With r2SCAN+D3(BJ), we obtain for a sheet of Ni2AsSe2 (two layers, turned 180°, Se over Se) a density of states N(E) averaged over approximately E$_F$ ± 0.2 eV of 0.470 states/eV per atom and an interlayer binding energy of the bilayer of 0.357 J/m². Calculations on a two-dimensional structure of TaNbCSe$_2$ with LDA (remark: doubtful) yield a density of states N(E) averaged over approximately E$_F$ ± 0.2 eV of 0.236 states/eV per atom. With r2SCAN+D3(BJ), we obtain for a sheet of Ti2PSe2 (two layers, parallel, Se over Se) a density of states N(E) averaged over approximately E$_F$ ± 0.2 eV of 0.382 states/eV per atom and an interlayer binding energy of the bilayer of 0.342 J/m². Calculations on a two-dimensional structure of FeCl$_2$ (iron(II) chloride) (180°-twisted bilayer, Cl-on-Cl stacking) with r²SCAN yield a density of states N(E) averaged over approximately E$_F$ ± 0.2 eV of 0.720 states/eV per atom, a spin polarisation near the Fermi level of -100 % and a max. atomic spin moment m$_s$ of 3.610 Bohr magnetons. Calculations on a two-dimensional structure of Ni$_2$SnTe$_2$ (two monolayers stacked with a 180° twist, tellurium above nickel) with HSE06+D3(BJ) yield a density of states N(E) averaged over approximately E$_F$ ± 0.2 eV of 0.383 states/eV per atom. Calculations on a sheet of TaSe2 (two layers, turned 180°, Se over Se) with HSEsol yield a density of states N(E) averaged over approximately E$_F$ ± 0.2 eV of 0.470 states/eV per atom. With rVV10, we obtain for a sheet of NiTe (two layers, turned 180°, Te over Ni) a density of states N(E) averaged over approximately E$_F$ ± 0.2 eV of 0.898 states/eV per atom and an interlayer binding energy of the bilayer of 0.556 J/m². With r2SCAN+D3(BJ), we obtain for a two-dimensional structure of ErHCl (2L, parallel, top-layer Cl over bottom-layer H) a density of states N(E) averaged over approximately E$_F$ ± 0.2 eV of 2.081 states/eV per atom, a spin polarisation near the Fermi level of -97.15 %, a max. atomic spin moment m$_s$ of 2.789 Bohr magnetons and an interlayer binding energy of the bilayer of 0.236 J/m². Calculations on a sheet of SnAsSe3 (two layers, parallel, Se over Se) with HSE06+D3(BJ) yield a density of states N(E) averaged over approximately E$_F$ ± 0.2 eV of 0.374 states/eV per atom. With r2SCAN+rVV10, we obtain for a sheet of CoSe (two layers, parallel, Se over a hollow) a density of states N(E) averaged over approximately E$_F$ ± 0.2 eV of 0.853 states/eV per atom and an interlayer binding energy of the bilayer of 0.359 J/m². With HISS, we obtain for a two-dimensional structure of SnZnS$_2$ (bilayer, 0° twist, S atop S) a density of states N(E) averaged over approximately E$_F$ ± 0.2 eV of 0.188 states/eV per atom. With r2SCAN+D3(BJ), we obtain for a sheet of NbSeTe (two layers, turned 180°, Se over a hollow) a density of states N(E) averaged over approximately E$_F$ ± 0.2 eV of 0.970 states/eV per atom and an interlayer binding energy of the bilayer of 0.457 J/m².